Computed values

Crystal	Space group	Case	Functional	Remark	Result
single Pd atom on freestanding 1H-phase TaS2 monolayer with two S vacancies on opposite faces at nearest sites	-	where it lands	rev-vdW-DF2	the same calculation in r2SCAN+rVV10 missed its lab check	distance from the sheet's mid-plane 1.28 Å
2H-WSe2	P63/mmc	zinc substituting for tungsten (Zn_W)	HSE06 hybrid DFT	-	transition level above valence band (0/-1) 0.33 eV; transition level below conduction band (0/-1) 1.18 eV; transition level above valence band (-1/-2) 1.15 eV; transition level below conduction band (-1/-2) 0.36 eV
low-cristobalite SiO2 (101) facet terminated by single silanols at 4.9/nm²	-	C atom (in a molecule with no bond to the surface; bonded to 2 H and 2 C; one of 2 alike) of intact adsorbed BuOH, coverage 0.61 per nm²	PBEsol ΔSCF on r2SCAN+rVV10 geometries	its lab check passed, but had no case like this	core-level C 1s binding energy (from the vacuum level of the adsorbate-free surface, calibrated to one measured line) 290.27 eV
TaAs	I41md	free-standing 1.12 nm thick (112) film, 10 atomic layers, unlike faces with the top one Ta-terminated, 300 K, current along [1-10]	RPBE on rescaled r2SCAN geometries	not checked against measurements; functionals differ widely on its moments	ballistic conductance per width 2.29 G₀/nm; ballistic conductance per cross-sectional area 0.156 ×10¹⁵ S/m²; ratio to the bulk's ballistic conductance per area 3.59; ratio to the bulk's conductivity (at the same constant relaxation time) 0.930; share of the ballistic conductance in the majority spin channel 53 %